Calculated properties

BiGaF6 (R-3)
functional: DFT (r2SCAN)
volume: 14.5 Å³ per atom

zinc metastannate (Amm2)
functional: hybrid DFT (HSE06)
remark: doubtful
hole mass (harmonic mean over directions): 1.446 m_e

MnAu7 (I4/mmm)
functional: r2SCAN-L
net magnetic moment: 0.00 μB per atom

Sr4AsBiO (I4mm)
functional: optPBE-vdW
calculated band gap: 1.17 eV

AgMg3Zn2 (Amm2)
functional: DFT-PBEsol
density of states within about 0.4 eV of the Fermi level: 0.269 states/eV per atom
highest zone-centre vibration of the computed cell: 297.1 cm⁻¹
energy of mixing from AgZn5 and AgMg5 in the P-62m structure: -35.25 meV/atom

In2AlAs3 (C2221)
functional: PET-OMat-S (machine-learned potential)
lowest optical phonon at the zone centre (negative if imaginary): 50.56 cm⁻¹
mean lattice thermal conductivity at 300 K: 12.19 W/(m K)
mean lattice thermal conductivity at 300 K with a single isotope of each element: 12.20 W/(m K)

η-Ti3N2 (R-3m), at 5 GPa
functional: hybrid DFT (HSE06)
calculated band gap: 0.00 eV

Mg3CdZn4Se8 (P3m1)
functional: DFT (r2SCAN)
mean electron effective mass: 0.15 electron masses

Ca2Pd4SiGeBi2 (Amm2)
functional: hybrid DFT (HSE06)
formation energy: -0.71 eV per atom

Ti6Al3C2N (Cm), ε_biax = +1.2% in the (010) plane
functional: MACE-MPA-0 (machine-learned potential)
lowest optical phonon at the zone centre (negative if imaginary): 152.8 cm⁻¹

Ba2N2F (C2/c)
functional: OFR2
remark: doubtful: it includes the strain energy of another functional's geometry
formation energy: -1.67 eV per atom

Ra2YBiO6 (C2/m)
functional: DFT-PBEsol
mean electronic relative permittivity: 4.922
long-wavelength refractive index (mean over directions): 2.219

LaNiPdAs2 (F222)
functional: DFT (r2SCAN)
density of states within about 0.4 eV of the Fermi level: 0.429 states/eV per atom
highest zone-centre vibration of the computed cell: 227.5 cm⁻¹
energy of mixing from LaNi2As2 and LaPd2As2 in the I4/mmm structure: 46.86 meV/atom

Sn4SSeTe2 (R-3m), fixed Pb4SSeTe2 cell
functional: B3LYP+SOC
calculated band gap: 0.77 eV

CaCu2Sn2 (C2/m)
functional: MACE-MPA-0 (machine-learned potential)
volume: 21.8 Å³ per atom

Ag3Cu (Pm-3m)
functional: hybrid DFT (HSE06)
volume: 16.4 Å³ per atom

Hg2Al (Cmmm)
functional: DFT (LDA)
formation energy: 0.08 eV per atom

SnGeSTe (Pm), ε_biax = +0.5% in the (100) plane
functional: DFT-PBEsol
lowest optical phonon at the zone centre (negative if imaginary): 55.04 cm⁻¹

Al5C3N (P63mc)
functional: DFT (r2SCAN)
static dielectric constant: 14.0

VGeO4 (I-4), ε_[001] = -3%, uniaxial
functional: DFT (LDA)
net magnetic moment: 0.17 μB per atom

MnFe2Al3 (P4/mmm)
functional: DFT-PBEsol
net magnetic moment: 0.52 μB per atom

KNbO2 (R3m)
functional: DFT-PBEsol
long-wavelength refractive index (mean over directions): 2.860

W4Cu (I4/mmm)
functional: DFT (r2SCAN)
density of states within about 0.2 eV of the Fermi level: 0.810 states/eV per atom
Drude plasma energy (mean over directions): 3.652 eV
Drude plasma energy (in the basal plane): 3.544 eV
Drude plasma energy (along c): 3.858 eV
resistivity times mean free path, ρλ (mean over directions): 12.71 10⁻¹⁶ Ω m²
resistivity times mean free path, ρλ (in the basal plane): 11.81 10⁻¹⁶ Ω m²

zirconium digermanide (Fddd)
functional: OFR2
density of states within about 0.2 eV of the Fermi level: 0.324 states/eV per atom

Rh2FeAl (P4/mmm)
functional: hybrid DFT (HSE06)
bulk modulus: 213 GPa

Si6GeCSn4 (C2), ε_biax = +2.4% in the (001) plane
functional: DFT-PBEsol
volume: 23.0 Å³ per atom

CV2 (P-3m1), +2.4% uniaxial strain along [11-20]
functional: rVV10
density of states within about 0.2 eV of the Fermi level: 0.538 states/eV per atom
mean Fermi velocity: 3.229 10⁵ m/s
energy relative to the unstrained cell: 2.105 meV/atom
uniaxial stress, positive in tension: 2.945 GPa

In2GaAlSb4 (Pm)
functional: DFT (r2SCAN)
formation energy: -0.22 eV per atom

La2SnSe (R-3m)
functional: SCAN+rVV10
density of states within about 0.2 eV of the Fermi level: 0.397 states/eV per atom
mean Fermi velocity: 3.662 10⁵ m/s

TiRuRhAl (F-43m)
functional: DFT (LDA)
Poisson's ratio (Hill average): 0.271
longitudinal speed of sound in a polycrystal: 6.940 km/s
transverse speed of sound in a polycrystal: 3.891 km/s
elastic Debye temperature: 543.6 K

K2ScSbS4 (P2/m)
functional: r2SCAN+rVV10
remark: doubtful: it includes the strain energy of another functional's geometry
formation energy: -1.48 eV per atom

GaAl2P2Sb (Imm2)
functional: DD-RSH-CAM
calculated band gap: 1.43 eV